Simulation summary

Li2CuIn [F-43m]
functional: G0W0 from r2SCAN
inelastic lifetime τ of 2 eV electrons in the G0W0 approximation: 4.7 fs
λ_IMFP of electrons at an energy of 2 eV (G0W0): 4.9 nm
λ_IMFP of electrons at an energy of 5 eV (G0W0): 2.41 nm
hot-hole lifetime at 2 eV (G0W0): 7.5 fs
hot-hole inelastic mean free path λ_h at 2 eV from one-shot GW: 3.6 nm

Ce2In3Ge3 [Pmmm, orthorhombic]
functional: DFT-r2SCAN
volume: 23.1 Å³ per atom

Hf2GaC [P63/mmc, hexagonal]
functional: DFT-r2SCAN
ρ(300 K): 19.3 μΩ cm

GaTaO4 [I41md, tetragonal]
functional: r2SCAN+U
net spin moment: 0.00 μB/atom

Ba5YO6 [C2/m]
functional: anisotropic Eliashberg theory in r2SCAN
T_c (anisotropic Eliashberg, r2SCAN, any SOC correction included): 0.0 K

Li2ZnS2 [P3m1, trigonal]
functional: r2SCAN+rVV10
volume: 16.2 Å³ per atom

TiV2Cr [Immm, orthorhombic], (012) surface
functional: DFT-r2SCAN
work function: 3.66 eV

TaFeB [P-62m, hexagonal]
functional: DFT-r2SCAN
mass per unit volume: 12.49 g/cc
E_compound − E_competing phases: 32 meV per atom
cohesive energy: 6.84 eV atom⁻¹
Fermi-level density of states: 0.39 per eV per atom

Tl2CS3 [C2/c]
functional: DFT-HSE06
computed electronic band gap: 2.87 eV

Heusler Ni2MnAl, (210) surface
functional: DFT-r2SCAN
surface energy: 2.22 J/m2

Ca2Mo3O8 [P-1]
functional: r2SCAN+U
remark: the magnetic order is undecided
max. atomic moment: 1.08 μB
saturation magnetic polarisation J_s: 0.13 T

double perovskite Y2NiMnO6
functional: r2SCAN+U
remark: without LO-TO splitting
highest optical phonon frequency at Γ: 645 cm⁻¹

bazirite (BaZrSi3O9)
functional: r2SCAN, from the elastic constants
compressional wave speed in the polycrystal: 6.85 km/s
transverse elastic wave velocity v_t of the polycrystalline material: 3.67 km/s
θ_D from the elastic constants C_ij: 503 K

SrMg4Pd [Pmma, orthorhombic]
functional: DFT-r2SCAN
mass per unit volume: 3.23 g/cc
E_compound − E_competing phases: 3 meV per atom
cohesive energy: 2.44 eV atom⁻¹
Fermi-level density of states: 0.52 per eV per atom

La5Zr3N8 [R-3m, rhombohedral]
functional: phonons alone in r2SCAN, at 300 K
electron MFP at room temperature (r²SCAN, incl. SOC correction if any): 4.8 nm
phonon contribution to the electrical resistivity at room temperature: 38.35 μΩ cm

Sc7Ga2Te2 [C2/m, monoclinic], wavelength: 633, thickness: 10
functional: r2SCAN+rVV10, for the best-conducting or the mean polarisation
remark: above a zero of ε1 at 1.19 eV that is too damped to count
lowest plasmon resonance energy (max-conductivity or avg. polarization): 15.08 eV

YPb3 [Pm-3m, cubic]
functional: r2SCAN+rVV10, with independent particles
optical constant k of the film at 365 nm: 3.20
n (film, λ = 365 nm): 1.59

MgIn2N2 [R-3m, rhombohedral]
functional: DFT-r2SCAN
κ_L along a at room temperature (BTE, r2SCAN): 9.90 W/m-K
lattice thermal conductivity along the b axis at room temperature (BTE, r2SCAN): 9.90 W/m-K
c-axis phonon thermal conductivity κ_ph at room temperature (Boltzmann transport equation, r²SCAN meta-GGA): 9.25 W/m-K
κ-weighted median phonon MFP (r2SCAN, BTE, 300 K): 35.0 nm
lattice contribution to the thermal conductivity at room temperature (directional average, single isotope per element, r2SCAN + BTE): 9.71 W/m-K
relative weight of four-phonon processes in the scattering of heat-conducting phonons at room temperature (r2SCAN Boltzmann transport): 6.8 %

GaGeO3 [P-31m, trigonal]
functional: DFT-HSE06
computed E_g (direct): 3.97 eV
computed electronic band gap E_g with SOC included: 3.87 eV

SmMn6Ge6 [P6/mmm]
functional: DFT-r2SCAN
mass per unit volume: 7.92 g/cc
E_compound − E_competing phases: 65 meV per atom
Fermi-level density of states: 0.29 per eV per atom

CaAgSb [Pnma, orthorhombic]
functional: DFT-r2SCAN
computed electronic band gap: 0.18 eV

cubic antiperovskite Ca3PN
functional: strained cells' stresses (r2SCAN+rVV10)
longitudinal elastic constant c_l (input to AMSET): 149 GPa

CsY3Cu2Te6 [C2/m, monoclinic]
functional: DFT-HSE06
computed E_g (direct): 1.33 eV

Ti6InBi [Pm-3]
functional: DFT-r2SCAN
bulk elastic modulus: 108 GPa